Calculated properties

compound & space group & system & method & remark & result \\
\hline
monoclinic HfO$_{2}$ & P2$_{1}$/c & Al–Ti defect pair (Al$_{\mathrm{Hf}}$–Ti$_{\mathrm{Hf}}$), charge 0, spin 1/2, about C1 symmetry, nucleus: Hf with 7 O at 2.02 to 2.26 Å, 2.26 Å from the atom with the most spin & HSE06 & a lower, rearranged state exists & Voronoi spin population of the atom -0.009 electrons; p-projected spin magnetization within the atom's PAW sphere -0.001 electrons; d-projected spin magnetization within the atom's PAW sphere -0.009 electrons \\
adsorbed CHCHCHCHCH on Pt(111) & - & - & RPBE//rev-vdW-DF2 & the same calculation in rev-vdW-DF2 missed its lab check & formation energy ΔE$_{f}$ with respect to gaseous CH$_{4}$ and H$_{2}$ 6.38 eV \\
amorphous Al2O3 on amorphous In3GaZn2O8 & - & Zn atom (bonded to 2 O at 1.93 to 1.96 Å, 1 Zn at 2.57 Å and 1 Al at 2.64 Å; 1.7 Å from the defect's centre; 0.7 Å into the amorphous In3GaZn2O8 from the interface) at an O vacancy (charge 0; 0.4 Å into the amorphous Al2O3 from the interface) in a stack & HSE06 ΔSCF & atoms' shifts narrowly missed their lab check; one small model of the interface & Zn 2p core-level shift relative to the same atom in the defect-free structure 0.01 eV \\
cubic CdTe & F$\bar{4}$3m & Cd vacancy at the Te-core 30° Shockley partial, b = 1/6⟨112⟩, ξ ∥ ⟨110⟩, slip plane (111), lowest-energy core configuration found, one defect every 18.5 Å along the line & r2SCAN & - & core-centre distance of the minimum-energy site, charge 0 3.7 Å \\
4H-SiC & - & Cl–P defect pair (Cl$_{\mathrm{C}}$–P$_{\mathrm{Si}}$), 4H polytype, charge 0, on the C site with 4 Si at 1.88 to 1.90 Å and the Si site with 4 C at 1.89 to 1.90 Å, atom: Si with 3 C at 1.85 Å and 3 Si at 2.48 to 2.50 Å, 2.6 Å from the defect & PBEsol ΔSCF on r²SCAN geometries & such values missed their lab check; the frozen core may make Si's shifts 10 to 20% too large & Si 2p core-level shift relative to the same site in the perfect crystal -0.96 eV; Si 2p core-level binding energy shift relative to the average over Si sites in the perfect crystal -0.98 eV \\
intact Si-Si bond near the interface of SiO$_{2}$ atop strain-relaxed Si$_{0.25}$Ge$_{0.75}$(001) & - & 0.7 Å into the Si0.25Ge0.75 from interface 2, total charge 0, reaction: Si-Si + H2O → Si-OH + H-Si & r²SCAN + transition-state theory with a kT/h prefactor & one path at one site in one model; the bonds that change differ from those named; the reactants have a lower arrangement; not checked against measurements & log10 of the ZPE-corrected forward rate constant in s⁻¹ at 125 °C -6.7; log10 of the ZPE-corrected forward rate constant in s⁻¹ at 400 °C 1.5 \\
ZrN & Fm-3m & in hydrostatic tension & RPBE & - & σ$_{hyd}$ (tensile, mean linear strain 0.8%) 5.37 GPa; σ$_{hyd}$ (tensile, mean linear strain 2%) 12.4 GPa; σ$_{hyd}$ (tensile, mean linear strain 4%) 21.5 GPa; σ$_{hyd}$ (tensile, mean linear strain 6%) 28.2 GPa \\
gaseous GaH(OEt) & - & name: ethoxohydridogallium & binary-encounter-Bethe (BEB) theory on G0W0 levels//ωB97X-D3(BJ) & not checked against measurements & Maxwell-averaged electron ionisation rate coefficient ⟨σv⟩ at T$_{e}$ = 2 eV 3.9e-16 m³/s; Maxwell-averaged electron ionisation rate coefficient ⟨σv⟩ at T$_{e}$ = 3 eV 2.7e-15 m³/s; Maxwell-averaged electron ionisation rate coefficient ⟨σv⟩ at T$_{e}$ = 5 eV 1.6e-14 m³/s; Maxwell-averaged electron ionisation rate coefficient ⟨σv⟩ at T$_{e}$ = 10 eV 7.9e-14 m³/s \\